Ta2Nb5WC2N6 [I4mm]; PET-OMAD-S (machine-learned potential); formation energy -0.92 eV/atom
AgHF2 [R-3m]; DFT-PBE; formation energy -1.30 eV/atom
ordered Hf0.25Zr0.75Se2 [C222]; PET-OMAD-S (machine-learned potential); formation energy -1.21 eV/atom
ordered FeS0.5Se0.5 [P4mm], two-dimensional crystal, 1-layer-thick film; DFT (LDA) (remark: doubtful: it includes the strain energy of another functional's geometry); formation energy -0.51 eV/atom
W2HfTiO8 [Cmm2]; DFT (LDA) (remark: doubtful: it includes the strain energy of another functional's geometry); formation energy -2.88 eV/atom
W4SeTe7 [Pm], sheet, 1 layer; PBE+D3(BJ); formation energy -0.06 eV/atom
Na2SrCdSb2 [Pmc2_1]; SevenNet-l3i5 (machine-learned potential); formation energy -0.63 eV/atom
Cu2Al3 [C2/m]; DFT-PBEsol; formation energy -0.12 eV/atom
Mg2SnSiN4 [I-4]; SevenNet-0 (machine-learned potential); formation energy -0.77 eV/atom
In2GaSe2S [Cm]; PBE+D3(BJ); formation energy -0.54 eV/atom
MoReS4 [Cm], two-dimensional crystal, 1-layer-thick film; PBE+D3(BJ); formation energy -0.62 eV/atom
AuGaAl [R-3m]; PET-MAD-S 1.6 (machine-learned potential); formation energy -0.35 eV/atom
BN [P-6m2], sheet, 1 layer; DFT (LDA); formation energy -1.48 eV/atom
Au2Cu3Al5 [C2/m]; PW91 (remark: doubtful: it includes the strain energy of another functional's geometry); formation energy -0.27 eV/atom
Ba2SrPt3Sb3 [R32]; PET-MAD-S 1.6 (machine-learned potential); formation energy -1.09 eV/atom
AgCu2Sn [P-6m2]; DFT-PBEsol; formation energy 0.18 eV/atom
BaSr2Ti2SnO9 [P3m1]; DFT-PBEsol; formation energy -2.88 eV/atom
ordered Si0.5Sn0.5 [Imm2]; DFT-PBE (remark: doubtful: it includes the strain energy of another functional's geometry); formation energy 0.17 eV/atom
half-Heusler TiNiSn [F-43m]; DFT (LDA) (remark: doubtful: it includes the strain energy of another functional's geometry); formation energy -0.63 eV/atom
Al2BP3 [I-4m2]; DFT-PBEsol; formation energy -0.31 eV/atom
MoW2VS8 [Pmm2]; PET-OMAD-S (machine-learned potential) (remark: doubtful: it includes the strain energy of another functional's geometry); formation energy -0.95 eV/atom
RuCoNi3Al5 [Amm2]; DFT-PBE; formation energy -0.66 eV/atom
Bi3SbTe6 [Pm], two-dimensional crystal, 1-layer-thick film; DFT (LDA) (remark: doubtful: it includes the strain energy of another functional's geometry); formation energy -0.11 eV/atom
alpha-Ga2O3; MACE-MPA-0+D3(BJ) (machine-learned potential); formation energy -2.08 eV/atom [measured: Ga2O3 (monoclinic, C2/m): formation enthalpy -1089.1 kJ/mol (298 K)]
MnFe2Ni9 [P4/mmm]; PET-OMat-S (machine-learned potential); formation energy -0.10 eV/atom
NbZrN2 [P-6m2]; DFT-PBE (remark: doubtful: it includes the strain energy of another functional's geometry); formation energy -1.59 eV/atom
Fe2Ni3 [C2/m]; DFT-PBE; formation energy -0.02 eV/atom
Sn3STe2 [P-3m1]; DFT-r2SCAN (remark: doubtful: it includes the strain energy of another functional's geometry); formation energy -0.29 eV/atom
alpha-ZrSi [Pnma]; DFT-PBEsol; formation energy -1.03 eV/atom [measured: formation enthalpy -37 kcal/mol (FeB type, 298 K)]
LiZnPS4 [I-4]; PET-OMat-S (machine-learned potential); formation energy -0.68 eV/atom
wolframite InTaO4 [P2/c]; BLYP (remark: doubtful: it includes the strain energy of another functional's geometry); formation energy -2.41 eV/atom
InAl2P3 [Imm2]; DFT-PBEsol; formation energy -0.46 eV/atom